Simulation summary

Q: What does rev-vdW-DF2 give for inward hopping of B atoms at the CoSi2(110) surface with Co/Si termination (1.2 B/nm², most stable site at depth ≤ 2.15 Å → most stable site at 2.15–4.3 Å depth) (remark: not checked against measurements; a host atom moved far off its site; a lower route may have been missed; the saddle leads to a state with a displaced host atom)?
A: The overall activation energy (no ZPE) is 1.57 eV, the zero-point energy correction to the barrier is -0.02 eV and the frequency prefactor evaluated at 300 °C is 7.1e+12 s⁻¹.

Q: What does rev-vdW-DF2//r2SCAN+rVV10 give for the ligand transfer F* + Sn(acac)2 → acac* + SnF(acac), which hands acac to a top Al atom (originally bonded to 5 F) on 5-fold site of α-AlF3(01-12) (cell area 1.92 nm²) (remark: r2SCAN+rVV10 missed its lab check on barriers; a higher saddle may lie on the way; a lower path may exist; a more strongly bound state lies off this path; the saddle covers only a later part of the step; the saddle may be that of another motion)?
A: The overall barrier including desorption (largest rise from any state to a later one) is 0.90 eV.

Q: What does RPBE on rescaled rev-vdW-DF2 geometries give for inward transport of nitrogen atoms at the (10-10)-oriented ruthenium surface (initial state: most stable subsurface site down to 2.15 Å, final state: most stable site 2.15–4.3 Å deep, moving atom: the most weakly adsorbed of 3 N per cell (4.3 nm⁻²), others remain adsorbed) (remark: not checked against measurements)?
A: The overall activation energy (no ZPE) is 2.07 eV.

Task: estimate the r2SCAN+rVV10 result for the etch step *OH + *OH → *O + H2O(g) (H2O forming from OH and a neighbouring OH; once the site has reacted with 2 HCl) on clean m-ZrO2(-111) (cell area 1.33 nm²) (remark: not checked against measurements; a better way to the gas may need less; the initial surface may have a lower form).
Answer: overall barrier including desorption (largest rise from any state to a later one) 2.86 eV

Task: estimate the RPBE//r2SCAN+rVV10 result for the ligand transfer F* + HI → I* + HF, which hands I to a top Li atom (originally bonded to 5 F) on LiF(100) (1.18 nm² cell) (remark: r2SCAN+rVV10 missed its lab check on barriers; a higher saddle may lie on the way; no saddle was found; the ligand ends on another atom).
Answer: overall barrier including desorption (largest rise from any state to a later one) 0.62 eV

Task: estimate the rev-vdW-DF2 result for outward diffusion of hydrogen at the Mo/Si-terminated tetragonal MoSi2(110) surface (1.9 H atoms/nm², from the lowest-energy site at a depth of 2.15–4.3 Å to the lowest-energy site within 2.15 Å below the surface) (remark: not checked against measurements).
Answer: overall activation energy (no ZPE) 0.44 eV, zero-point energy correction to the barrier 0 eV and frequency prefactor evaluated at 300 °C 9.9e+12 s⁻¹

Task: estimate the HSE06-D3(BJ)//r2SCAN+rVV10 result for the etch step *Hf + *OH + HCl(g) → *Hf-Cl + H2O(g) (HCl turning OH into H2O) on a-HfO2 surface, OH coverage 6.7 nm⁻² (cell area 1.19 nm²) (remark: not checked against measurements; a barrierless path may exist; a better way to the gas may need less; a higher saddle may lie on the way; a lower path may exist; one patch of a glass that a learned potential made; the saddle covers only a later part of the step).
Answer: overall barrier including desorption (largest rise from any state to a later one) 1.06 eV

Q: What does BEEF-vdW on rescaled rev-vdW-DF2 geometries give for inward H diffusion at the FM Ni(111) surface (initial state: most stable subsurface site down to 2.15 Å, final state: most stable site 2.15–4.3 Å deep, moving atom: the most weakly adsorbed of 5 H per cell (10.5 nm⁻²), others remain adsorbed) (remark: not checked against measurements)?
A: The overall activation energy (no ZPE) is 0.47 eV.

Task: estimate the rev-vdW-DF2//r2SCAN+rVV10 result for the ligand transfer F* + SiCl2(CH3)2 → Cl* + SiFCl(CH3)2, which hands Cl to a top Sc atom (originally bonded to 5 F) on fivefold-coordinated site on ScF3(100) (cell area 1.62 nm²) (remark: r2SCAN+rVV10 missed its lab check on barriers; a more strongly bound state lies off this path).
Answer: overall barrier including desorption (largest rise from any state to a later one) 0.69 eV

Q: What does HSE06-D3(BJ)//r2SCAN+rVV10 with a CCSD(T) cluster correction give for the reaction O-GeI3* + H → O-GeI2* + HI (ligand's removal by a hydrogen atom; following O-H* + GeI4 → O-GeI3* + HI; the grafted Ge is bonded to one O of the surface) on SiO2(101) (α-cristobalite, 4.9 single silanols/nm²) (simulation cell of area 1.63 nm²) (remark: not checked against measurements; no saddle was found)?
A: The overall energy barrier including desorption (largest rise from any state to a subsequent one) is 0.41 eV.

Q: What does r2SCAN+rVV10 on rescaled rev-vdW-DF2 geometries give for inward diffusion of N at the Al/Ni-terminated NiAl(110) surface (the most weakly bound atom of an adsorbed layer of 10.0 N atoms/nm² (7 per cell), with the others left on the surface, from its most stable site on the surface to that up to 2.15 Å deep) (remark: not checked against measurements; the layer reconstructs the surface, and other reconstructions may be lower; metastable, as a structure with a displaced host atom lies over 1 eV lower)?
A: The overall activation energy (no ZPE) is 1.78 eV.

Task: estimate the RPBE on rescaled rev-vdW-DF2 geometries result for H ingress at the Si-terminated (021) face of ZrSi2 (axes c < a < b, 1.6 H atoms/nm², from its most stable site up to 2.58 Å deep to that 2.58 to 5.16 Å deep) (remark: not checked against measurements).
Answer: overall activation energy (no ZPE) 0.49 eV

Task: estimate the rev-vdW-DF2 result for O out-diffusion at the Ni/Si-terminated NiSi(010) surface (axes b < a < c, weakest-bound atom of a 5.2 O atoms/nm² adlayer (3 per cell), rest left on the surface, from its most stable site within 2.15 Å below the surface to its most stable surface site) (remark: not checked against measurements; a whole plane shifted sideways, so it may depend on the slab's size; metastable, as a structure with a displaced host atom lies lower; a lower route may have been missed).
Answer: overall activation energy (no ZPE) 0.37 eV, zero-point energy correction to the barrier -0.04 eV and frequency prefactor evaluated at 300 °C 1e+13 s⁻¹

Task: estimate the HSE06-D3(BJ)//r2SCAN+rVV10 with a ωB97M-V cluster correction result for the etch step (*Ge)GeF3 + H(g) → *Ge• + GeHF3(g) (H• breaking the last Ge-Ge back bond; once the site has reacted with 2 F2) on Ge(110), with one F on each top Ge atom (1.36 nm² cell) (remark: r2SCAN+rVV10 missed its lab check on barriers; a barrierless path may exist; other bonds change too; semilocal DFT tends to lower or remove radicals' barriers).
Answer: overall barrier including desorption (largest rise from any state to a later one) 0.71 eV

Q: What does rev-vdW-DF2 give for outward diffusion of F at the Si/Ti-terminated TiSi(210) surface (axes b < c < a, the most weakly bound atom of an adsorbed layer of 5.1 F atoms/nm² (5 per cell), with the others left on the surface, from its most stable site up to 2.15 Å deep to that on the surface) (remark: not checked against measurements)?
A: The overall activation energy (no ZPE) is 0.37 eV, the zero-point energy correction to the barrier is -0.01 eV and the frequency prefactor evaluated at 300 °C is 5.6e+12 s⁻¹.

Task: estimate the RPBE//r2SCAN+rVV10 result for the ligand transfer F* + Ga(NMe2)3 → NMe2* + GaF(NMe2)2, which hands NMe2 to a top In atom (originally bonded to 3 O and 3 F) on fluorinated bixbyite In2O3(111), with 3.4 F per nm² (1.78 nm² cell) (remark: r2SCAN+rVV10 missed its lab check on barriers; a higher saddle may lie on the way; its electronic state is in doubt; the product has a lower form; the reagent may bind far more strongly at the surface's O).
Answer: overall barrier including desorption (largest rise from any state to a later one) 2.26 eV